DFT results

Calculations on the interface of GaAs1−xSbx (x = 0.4375) with InxAl1−xP (x = 0.3125) on a (001) GaAs substrate with HSE06 + spin-orbit coupling yield an E_c(In0.3125Al0.6875P) - E_c(GaAs0.5625Sb0.4375) of -0.165 eV, an E_v(GaAs0.5625Sb0.4375) - E_v(In0.3125Al0.6875P) of 1.39 eV, a computed band gap E_g of GaAs0.5625Sb0.4375 of 0.866 eV and a computed band gap E_g of In0.3125Al0.6875P of 2.09 eV.